Calculations on SrMg3In in R3m with r²SCAN yield a maximum local moment m_max of 0.33 μ_B, a magnetization of 0.02 T and an absolute DOS spin polarization at EF of 11 %. With r2SCAN+U, we obtain for Mo₃O₈ in C2/m a maximum local moment m_max of 1.03 μ_B, a magnetization of 0.00 T and an energy of the lowest non-ferromagnetic order relative to the ferromagnetic state of -23 meV per magnetic atom. Calculations on CaMnTiN₃ in Pmmn with r²SCAN yield a maximum local moment m_max of 2.95 μ_B and a magnetization of 0.00 T. With r²SCAN, we obtain for Mn₄Ir₃Al in I-4m2 a maximum local moment m_max of 3.65 μ_B, a magnetization of 0.00 T, an absolute DOS spin polarization at EF of 0.00 % and an energy of the lowest non-ferromagnetic order relative to the ferromagnetic state of -256 meV per magnetic atom. Calculations on VGe in Pm-3m with r²SCAN yield a maximum local moment m_max of 2.27 μ_B, a magnetization of 0.00 T, an absolute DOS spin polarization at EF of 0.00 % and an energy of the lowest non-ferromagnetic order relative to the ferromagnetic state of -255 meV per magnetic atom. Calculations on MnCrBO₄ in Pnma with r2SCAN+U yield a maximum local moment m_max of 4.20 μ_B, a magnetization of 0.00 T and an energy of the lowest non-ferromagnetic order relative to the ferromagnetic state of -24 meV per magnetic atom. With r2SCAN+U, we obtain for Ti₂Si₂O₇ in Fdd2 a maximum local moment m_max of 0.70 μ_B, a magnetization of 0.00 T and an energy of the lowest non-ferromagnetic order relative to the ferromagnetic state of -3 meV per magnetic atom. Calculations on BaMn₂N₂ in Pnma with r²SCAN yield a maximum local moment m_max of 3.38 μ_B, a magnetization of 0.00 T and an energy of the lowest non-ferromagnetic order relative to the ferromagnetic state of -351 meV per magnetic atom. With r²SCAN, we obtain for Sc₃ZrN in R3m (remark: the magnetic order is undecided) a maximum local moment m_max of 0.40 μ_B, a magnetization of 0.01 T, an absolute DOS spin polarization at EF of 2 % and an energy of the lowest non-ferromagnetic order relative to the ferromagnetic state of -1 meV per magnetic atom. Calculations on Nb₃NiSi₂ in I4/mmm with r²SCAN (remark: the magnetic order is undecided) yield a maximum local moment m_max of 0.42 μ_B, a magnetization of 0.07 T, an absolute DOS spin polarization at EF of 37 % and an energy of the lowest non-ferromagnetic order relative to the ferromagnetic state of 0.0 meV per magnetic atom. Calculations on MnRuO₃ in R-3 with r2SCAN+U yield a maximum local moment m_max of 3.93 μ_B and a magnetization of 0.64 T. Calculations on Ni₂In₂O₅ in C2/c with r2SCAN+U yield a maximum local moment m_max of 1.66 μ_B, a magnetization of 0.00 T and an energy of the lowest non-ferromagnetic order relative to the ferromagnetic state of -40 meV per magnetic atom. Calculations on Lu₂RuO₅ in P2₁/c with HSE yield a maximum local moment m_max of 1.21 μ_B, a magnetization of 0.00 T and an energy of the lowest non-ferromagnetic order relative to the ferromagnetic state of -5 meV per magnetic atom. With r²SCAN, we obtain for ZrCo₄In in F-43m a maximum local moment m_max of 1.86 μ_B, a magnetization of 0.91 T, an absolute DOS spin polarization at EF of 43 % and an energy of the lowest non-ferromagnetic order relative to the ferromagnetic state of 40 meV per magnetic atom. Calculations on Ba₂MgIrO₆ in R-3m with r²SCAN yield a maximum local moment m_max of 1.13 μ_B, a magnetization of 0.00 T and an energy of the lowest non-ferromagnetic order relative to the ferromagnetic state of -41 meV per magnetic atom. With r²SCAN, we obtain for In₂Sn₃Si₂ in P1 (remark: the magnetic order is undecided) a maximum local moment m_max of 0.10 μ_B, a magnetization of 0.00 T and an absolute DOS spin polarization at EF of 13 %. With r²SCAN, we obtain for K₃MoCr₂H₁₂ in C2/m (remark: the magnetic order is undecided) a maximum local moment m_max of 2.06 μ_B and a magnetization of 0.00 T. Calculations on Ba₂NiPdO₅ in P-1 with r2SCAN+U (remark: the magnetic order is undecided) yield a maximum local moment m_max of 0.80 μ_B, a magnetization of 0.02 T and an energy of the lowest non-ferromagnetic order relative to the ferromagnetic state of 0.0 meV per magnetic atom. With r²SCAN, we obtain for Na₃FeN₂ in Ia-3 a maximum local moment m_max of 3.37 μ_B, a magnetization of 0.00 T and an energy of the lowest non-ferromagnetic order relative to the ferromagnetic state of -452 meV per magnetic atom. With r²SCAN, we obtain for ZnNbF₆ in P6₃/mmc a maximum local moment m_max of 0.49 μ_B, a magnetization of 0.00 T and an energy of the lowest non-ferromagnetic order relative to the ferromagnetic state of -3 meV per magnetic atom. Calculations on ZrMnPd₆ in P4/mmm with r²SCAN (remark: the magnetic order is undecided) yield a maximum local moment m_max of 4.26 μ_B, a magnetization of 0.00 T, an absolute DOS spin polarization at EF of 0.00 % and an energy of the lowest non-ferromagnetic order relative to the ferromagnetic state of -2 meV per magnetic atom. With r2SCAN+rVV10, we obtain for Ti₈Rh₇Bi₈ in F-43m a maximum local moment m_max of 0.52 μ_B. Calculations on ScZr₂NbFe₈ in P3m1 with r2SCAN+rVV10 yield a maximum local moment m_max of 2.58 μ_B, a magnetization of 0.98 T and an absolute DOS spin polarization at EF of 15 %. With r²SCAN, we obtain for Er₂Y₂Fe₂NiCuC₄ in P-4m2 (remark: 4f moments left out) a maximum local moment m_max of 1.87 μ_B, a magnetization of 0.00 T, an absolute DOS spin polarization at EF of 0.00 % and an energy of the lowest non-ferromagnetic order relative to the ferromagnetic state of -34 meV per magnetic atom. Calculations on HgFeVO₄ in F-43m with r2SCAN+U yield a maximum local moment m_max of 3.80 μ_B, a magnetization of 0.00 T and an energy of the lowest non-ferromagnetic order relative to the ferromagnetic state of -16 meV per magnetic atom. With HSE, we obtain for Mn₃SiO₈ in C2/m a maximum local moment m_max of 2.55 μ_B, a magnetization of 0.00 T and an energy of the lowest non-ferromagnetic order relative to the ferromagnetic state of -22 meV per magnetic atom. With r²SCAN, we obtain for Cm in P63/mmc a maximum local moment m_max of 7.26 μ_B, a magnetization of 0.00 T, an absolute DOS spin polarization at EF of 0.00 % and an energy of the lowest non-ferromagnetic order relative to the ferromagnetic state of -105 meV per magnetic atom. Calculations on SrCuAsF₇ in Pc with r²SCAN yield a maximum local moment m_max of 0.73 μ_B, a magnetization of 0.00 T and an energy of the lowest non-ferromagnetic order relative to the ferromagnetic state of -12 meV per magnetic atom. Calculations on CoIr in P-6m2 with r²SCAN yield a maximum local moment m_max of 2.16 μ_B, a magnetization of 1.17 T, an absolute DOS spin polarization at EF of 43 % and an energy of the lowest non-ferromagnetic order relative to the ferromagnetic state of 47 meV per magnetic atom. With r2SCAN+rVV10, we obtain for LaNbV₂Se₅ in P1 a maximum local moment m_max of 2.31 μ_B, a magnetization of 0.00 T, an absolute DOS spin polarization at EF of 18 % and an energy of the lowest non-ferromagnetic order relative to the ferromagnetic state of -255 meV per magnetic atom. With r2SCAN+U, we obtain for Mo2O5 in Pmmn a maximum local moment m_max of 0.40 μ_B, a magnetization of 0.00 T and an energy of the lowest non-ferromagnetic order relative to the ferromagnetic state of -121 meV per magnetic atom. With r2SCAN+U, we obtain for RbCuCoO₂ in Fmmm a maximum local moment m_max of 2.42 μ_B, a magnetization of 0.00 T and an energy of the lowest non-ferromagnetic order relative to the ferromagnetic state of -45 meV per magnetic atom.